{"formula": "Fr2CdSnPo4", "sg": "#70", "xc": "r²SCAN+rVV10", "calculated min. direct gap [eV]": 0.61}
{"formula": "RbMgTaO4", "sg": "#11", "xc": "HSE06", "calculated min. direct gap [eV]": 4.93, "crystallographic density D_x [g/cm3]": 5.39, "energy relative to the most stable decomposition products [meV per atom]": 63}
{"formula": "half-Heusler TiPtSn", "case": "no spin", "xc": "r²SCAN", "calculated min. direct gap [eV]": 1.67}
{"formula": "Y3ScO6", "sg": "#148", "xc": "GGA-PBE", "calculated min. direct gap [eV]": 4.60}
{"formula": "Sr2SbI3", "sg": "#12", "xc": "HSE06", "calculated min. direct gap [eV]": 1.31}
{"formula": "RbKAuAs", "sg": "#11", "xc": "HSE06", "calculated min. direct gap [eV]": 1.53}
{"formula": "KAtF6", "sg": "#225", "xc": "PBE0", "calculated min. direct gap [eV]": 7.28, "crystallographic density D_x [g/cm3]": 2.88, "energy relative to the most stable decomposition products [meV per atom]": -34}
{"formula": "sodium fluoride", "sg": "#63", "xc": "HSE06", "calculated min. direct gap [eV]": 8.18, "experiment": "NaF (Fm-3m): band gap = 11.5 eV (approximate value)"}
{"formula": "Li2AlO2F", "sg": "#164", "xc": "HSE06", "calculated min. direct gap [eV]": 8.68}
{"formula": "SrLu2MgO5", "sg": "#63", "xc": "r²SCAN", "calculated min. direct gap [eV]": 4.26}
{"formula": "Cs2(O2)(OH)·H2O", "sg": "P1", "xc": "HSE06", "calculated min. direct gap [eV]": 2.69}
{"formula": "M'-lutetium tantalate", "xc": "HSE06", "calculated min. direct gap [eV]": 6.10}